Formula  Case  Theory  Remark  O 1s XPS binding energy referred to the vacuum level of the surface before adsorption and calibrated to a single measured peak [eV]  XPS chemical shift of O 1s from the substrate component [eV]
α-cristobalite SiO2(101) with 4.9 single silanols per nm²  surface O atom (bonded to Si, and to W of the adsorbate; 0.1 Å above the adsorbate-free surface's top heavy atom) beside the adsorbed product of the step O-WF5* + H2O → O-WF4(OH)* + HF (earlier: WF6 binds at O-H and loses F as HF), coverage 0.61 per nm²  HSE06 ΔSCF on r2SCAN+rVV10 geometries  its lab check passed, but had no case like this; the product may have lower forms  537.96  0.01